Simulation summary

According to r2SCAN meta-GGA, UNpSbN₂ (space group I4mm, no. 107) has a calculated SOC-corrected band gap of 0.00 eV. According to r2SCAN meta-GGA, La₂AgAu (space group P2₁/m, no. 11) has a calculated SOC-corrected band gap of 0.00 eV. At the r2SCAN meta-GGA level, Zr₂AuZn (space group P4/mmm, no. 123) shows a calculated SOC-corrected band gap of 0.00 eV. At the r2SCAN meta-GGA level, PdAg₄Au₅ (space group P1̄, no. 2) shows a calculated SOC-corrected band gap of 0.00 eV. According to r2SCAN meta-GGA, Heusler YPd₂Sb has a calculated SOC-corrected band gap of 0.00 eV. According to r2SCAN meta-GGA, Pd₅Ga₂Sn (space group I4/mcm, no. 140) has a calculated SOC-corrected band gap of 0.00 eV. At the HSE06 hybrid DFT level, CaLa6Te8 (space group Fm-3m) shows a calculated SOC-corrected band gap of 0.00 eV. According to r2SCAN meta-GGA, Ca₃PdPt (space group P2₁/c, no. 14) has a calculated SOC-corrected band gap of 0.00 eV. According to r2SCAN meta-GGA, Au₅In₂ (space group C2/c, no. 15) has a calculated SOC-corrected band gap of 0.00 eV. At the r²SCAN+rVV10 level, bcc Bi shows a calculated SOC-corrected band gap of 0.00 eV. Experimentally, Bi (phase not stated) has a band gap of 0.8 eV (monolayer, planar honeycomb bonded to SiC(0001), topologically nontrivial gap). According to r²SCAN+rVV10, Y₂SnTe (space group R3̄m, no. 166) has a calculated SOC-corrected band gap of 0.00 eV. According to HSE06 hybrid DFT, Mg₃₀FeSnO₃₂ (space group P4/mmm, no. 123) has a calculated SOC-corrected band gap of 2.88 eV. According to r2SCAN meta-GGA, RbSnF₃ (space group P2₁/c, no. 14) has a calculated SOC-corrected band gap of 3.96 eV. At the r2SCAN meta-GGA level, Sc₃HfPd₄ (space group R3̄m, no. 166) shows a calculated SOC-corrected band gap of 0.00 eV. According to r2SCAN meta-GGA, SrIrGaSn (space group R3m) has a calculated SOC-corrected band gap of 0.00 eV. According to HSE06 hybrid DFT, La₄GeSb₂Te (space group P2/m, no. 10) has a calculated SOC-corrected band gap of 0.00 eV.